According to r2SCAN, TiNb$_5$Ru$_{10}$B$_4$ (space group P4/m) has a B quadrupolar coupling constant C$_Q$ (absolute value) of 0.103 MHz and a highest-frequency B NQR line of 0.059 MHz.
According to r²SCAN+rVV10, TlInF2 (space group P4mm) has an E above hull of 44 meV per atom, an atomization energy per atom of 3.59 eV atom⁻¹, a crystal density of 7.35 g/cm3 and a heat of formation with spin-orbit effects included of -1.856 eV atom⁻¹.
At the r²SCAN+rVV10 level, CsK$_2$Bi (space group Fm$\bar{3}$m) shows an E above hull of 0.0 meV per atom, an atomization energy per atom of 1.84 eV atom⁻¹, a crystal density of 4.26 g/cm3 and a heat of formation with spin-orbit effects included of -0.536 eV atom⁻¹.
At the r²SCAN shifted to the HSE06 gap level, RbK2H3 (space group #164) shows a photon energy at which the direct absorption coefficient reaches 1 μm⁻¹ of 4.23 eV, a computed onset energy in excess of the band gap E$_g$ of 0.00 eV, a photon energy at which the direct absorption coefficient reaches 10 μm⁻¹ of 4.36 eV, a linear absorption coefficient (direct transitions, 589 nm) of 0.00 per μm and an ideal solar conversion efficiency of a 0.5 micron thick PV cell without phonon-assisted absorption of 0.0 %.
According to r2SCAN, ThPt$_4$Ge$_{12}$ (space group Im$\bar{3}$) has a mean Bader charge on thorium atoms of 1.93 e, a mean Bader charge on platinum atoms of -1.01 e and a mean Bader charge on germanium atoms of 0.18 e.
According to r2SCAN, Ca$_2$IrZn (space group Amm2) has an imaginary part of the interband dielectric function at 0.5 eV of 18, an imaginary part of the interband dielectric function at 0.75 eV of 17, an imaginary part of the interband dielectric function at 1 eV of 32, an imaginary part of the interband dielectric function at 1.25 eV of 24, an imaginary part of the interband dielectric function at 1.5 eV of 20 and an imaginary part of the interband dielectric function at 2 eV of 14.
According to r2SCAN, SrTiRh (space group P4/nmm) has a C11 of 67.3 GPa, a C12 of 58.0 GPa, a C13 of 21.2 GPa, a C33 of 17.8 GPa, a C44 of 16.6 GPa and a C66 of 26.7 GPa.
At the r²SCAN+rVV10 level, Tl$_3$ScPu$_2$Te$_6$ (space group C2/m) shows a Tl 6s orbital occupancy per atom of 1.9, a band center ε_6s − E$_{VBM}$ of occupied Tl states of -4.96 eV, a Tl 6p orbital occupancy per atom of 1.0, a Sc 3d orbital occupancy per atom of 1.6, a band center ε_3d − E$_{VBM}$ of occupied Sc states of -2.16 eV and a Pu 6d orbital occupancy per atom of 2.1.
According to r2SCAN, Ag$_7$Zn$_2$Al$_2$ (space group Imm2) has a wavelength of the reflectance dip of 480 nm and a reflectivity at the dip wavelength of 62 %.
According to r2SCAN, Y$_3$CoSn$_2$ (space group Pnma) has a total magnetic moment per atom of 0.06 Bohr magnetons per atom.
At the r2SCAN level, Sc$_{11}$Sb$_3$O$_{24}$ (space group P1) shows a shear modulus μ of 86.9 GPa, an E of 225 GPa, a Poisson's ratio ν of 0.30, a crystal density of 4.77 g/cm3, a bulk modulus of 183 GPa and a universal anisotropy index A^U of 0.43.
At the r2SCAN level, ScMgGa3 (space group Cmcm) shows a wavelength of the reflectance dip of 530 nm and a reflectivity at the dip wavelength of 58 %.
According to r2SCAN, Ca$_2$TiPd$_3$Sb$_4$ (space group P$\bar{4}$m2) has a mean Bader charge on calcium atoms of 1.46 e, a mean Bader charge on titanium atoms of 1.27 e, a mean Bader charge on palladium atoms of -0.79 e and a mean Bader charge on antimony atoms of -0.46 e.
According to r2SCAN, NbBr$_4$ (space group C2/m) has a r2SCAN band gap without spin-orbit coupling of 1.05 eV.
According to r2SCAN, Y$_6$Rh$_5$Ir (space group Cmmm) has an Y 4d orbital occupancy per atom of 2.0, an occupied Y 4d band centre relative to E$_F$ of -2.60 eV, a Rh 4d orbital occupancy per atom of 8.4, an occupied Rh 4d band centre relative to E$_F$ of -2.44 eV, an Ir 5d orbital occupancy per atom of 8.1 and an occupied Ir 5d band centre relative to E$_F$ of -2.64 eV.
At the r²SCAN+U level, Ca$_4$Fe$_9$O$_{17}$ (space group P1) shows a Fe 3d orbital occupancy per atom of 5.7, a band center ε_3d − E$_{VBM}$ of occupied Fe states of -6.77 eV, an O 2p orbital occupancy per atom of 5.2 and a band center ε_2p − E$_{VBM}$ of occupied O states of -4.25 eV.